perovskite-structured BaSnO₃, (110) film at -2% biaxial strain, space group Cmmm by r²SCAN+rVV10 (remark: not checked against measurements; functionals give different space groups) => average length of the bonds to barium 2.886 Å, smallest nearest-neighbor distance around Ba 2.856 Å, Ba-site ECoN 12.0, maximum Ba displacement from the ideal position 0.00 Å, average length of the bonds to tin 2.041 Å, smallest nearest-neighbor distance around Sn 2.019 Å
perovskite-structured BaTiO₃, R3m, stress-free by r²SCAN+rVV10 (remark: not checked against measurements) => average length of the bonds to barium 2.829 Å, smallest nearest-neighbor distance around Ba 2.772 Å, Ba-site ECoN 11.9, maximum Ba displacement from the ideal position 0.10 Å, average length of the bonds to titanium 1.952 Å, smallest nearest-neighbor distance around Ti 1.878 Å